Calculated properties

Task: estimate the ωB97M-V//ωB97X-D3(BJ) result for gaseous GeF2Cl2 (name: dichlorodifluorogermane).
Answer: change in the cation's energy on relaxing from the neutral's geometry -0.64 eV and change in the anion's energy on relaxing from the neutral's geometry -1.54 eV

Task: estimate the ωB97M-V//ωB97X-D3(BJ) result for gaseous MoSCl2 (name: dichlorosulfidomolybdenum).
Answer: change in the cation's energy on relaxing from the neutral's geometry -0.27 eV and change in the anion's energy on relaxing from the neutral's geometry -0.29 eV

Q: What does ωB97M-V//ωB97X-D3(BJ) give for gaseous Cu(NHMe) (name: (methylamido)copper)?
A: The change in the cation's energy on relaxing from the neutral's geometry is -0.38 eV and the change in the anion's energy on relaxing from the neutral's geometry is -0.03 eV.

Q: What does ωB97M-V//ωB97X-D3(BJ) give for gaseous CuCp(C2Me2) (name: (2-butyne)(cyclopentadienyl)copper)?
A: The change in the cation's energy on relaxing from the neutral's geometry is -0.11 eV.

Q: What does ωB97M-V//ωB97X-D3(BJ) give for gaseous ZnEt(nPr) (name: ethyl(propyl)zinc)?
A: The change in the cation's energy on relaxing from the neutral's geometry is -0.44 eV.

Task: estimate the ωB97M-V//ωB97X-D3(BJ) result for gaseous SiF(OMe)2 (name: fluorodimethoxosilicon).
Answer: change in the cation's energy on relaxing from the neutral's geometry -1.59 eV and change in the anion's energy on relaxing from the neutral's geometry -0.88 eV

Task: estimate the ωB97M-V//ωB97X-D3(BJ) result for gaseous NMe (name: methylnitrogen).
Answer: change in the cation's energy on relaxing from the neutral's geometry (the cation is rearranged) -3.34 eV

Task: estimate the ωB97M-V//ωB97X-D3(BJ) result for gaseous AuMe2 (name: dimethylgold).
Answer: change in the cation's energy on relaxing from the neutral's geometry -1.14 eV and change in the anion's energy on relaxing from the neutral's geometry -0.93 eV

Task: estimate the ωB97M-V//ωB97X-D3(BJ) result for gaseous MoCl2Br (name: bromodichloromolybdenum).
Answer: change in the cation's energy on relaxing from the neutral's geometry -0.23 eV and change in the anion's energy on relaxing from the neutral's geometry -0.71 eV

Task: estimate the ωB97M-V//ωB97X-D3(BJ) result for gaseous Rh(C4H6) (name: (butadiene)rhodium).
Answer: change in the cation's energy on relaxing from the neutral's geometry -0.26 eV

Q: What does ωB97M-V//ωB97X-D3(BJ) give for gaseous GaMe2I (name: iododimethylgallium)?
A: The change in the cation's energy on relaxing from the neutral's geometry is -0.30 eV.

Task: estimate the ωB97M-V//ωB97X-D3(BJ) result for gaseous PtI (name: platinum monoiodide) (remark: the ion may have a lower form).
Answer: change in the cation's energy on relaxing from the neutral's geometry 0.00 eV

Task: estimate the ωB97M-V//ωB97X-D3(BJ) result for gaseous SiClI2 (name: chlorodiiodosilyl radical).
Answer: change in the cation's energy on relaxing from the neutral's geometry -0.99 eV and change in the anion's energy on relaxing from the neutral's geometry -0.95 eV

Task: estimate the ωB97M-V//ωB97X-D3(BJ) result for gaseous SiMe(OH)3 (name: trihydroxy(methyl)silane).
Answer: change in the cation's energy on relaxing from the neutral's geometry -1.18 eV

Q: What does ωB97M-V//ωB97X-D3(BJ) give for gaseous SiMeCl2 (name: dichloro(methyl)silicon)?
A: The change in the cation's energy on relaxing from the neutral's geometry is -1.21 eV and the change in the anion's energy on relaxing from the neutral's geometry is -0.90 eV.

Q: What does ωB97M-V//ωB97X-D3(BJ) give for gaseous TiF2(OH)2 (name: difluorodihydroxotitanium)?
A: The change in the cation's energy on relaxing from the neutral's geometry is -1.07 eV and the change in the anion's energy on relaxing from the neutral's geometry is -1.01 eV.

Task: estimate the ωB97M-V//ωB97X-D3(BJ) result for gaseous NbO(OMe)2 (name: dimethoxooxoniobium).
Answer: change in the cation's energy on relaxing from the neutral's geometry -0.35 eV and change in the anion's energy on relaxing from the neutral's geometry -0.12 eV

Q: What does ωB97M-V//ωB97X-D3(BJ) give for gaseous COS (name: carbonyl sulfide)?
A: The change in the cation's energy on relaxing from the neutral's geometry is -0.12 eV.

Q: What does ωB97M-V//ωB97X-D3(BJ) give for gaseous LaMe (name: methyllanthanum) (remark: not a one-electron transition, so may not be a spectrum's first strong band)?
A: The change in the cation's energy on relaxing from the neutral's geometry is -0.01 eV.

Q: What does ωB97M-V//ωB97X-D3(BJ) give for gaseous MoBr2(CO)2 (name: dibromodicarbonylmolybdenum)?
A: The change in the cation's energy on relaxing from the neutral's geometry is -0.40 eV and the change in the anion's energy on relaxing from the neutral's geometry is -0.38 eV.

Q: What does ωB97M-V//ωB97X-D3(BJ) give for gaseous tBu-amd (name: the neutral radical of the N,N'-di-tert-butylacetamidinato ligand)?
A: The change in the cation's energy on relaxing from the neutral's geometry (the cation is rearranged) is -3.57 eV and the change in the anion's energy on relaxing from the neutral's geometry is -0.13 eV.

Q: What does ωB97M-V//ωB97X-D3(BJ) give for gaseous MnMe (name: methylmanganese) (remark: a ground state's spin is unsure)?
A: The change in the cation's energy on relaxing from the neutral's geometry is -0.12 eV and the change in the anion's energy on relaxing from the neutral's geometry is 0.00 eV.

Q: What does ωB97M-V//ωB97X-D3(BJ) give for gaseous Hf(SiH3)Cl3 (name: trichloro(silyl)hafnium)?
A: The change in the cation's energy on relaxing from the neutral's geometry is -0.71 eV and the change in the anion's energy on relaxing from the neutral's geometry is -0.39 eV.

Task: estimate the ωB97M-V//ωB97X-D3(BJ) result for gaseous Ta(NtBu)(NEtMe) (name: (tert-butylimido)(ethylmethylamido)tantalum).
Answer: change in the cation's energy on relaxing from the neutral's geometry (the cation is rearranged) -0.33 eV and change in the anion's energy on relaxing from the neutral's geometry -0.30 eV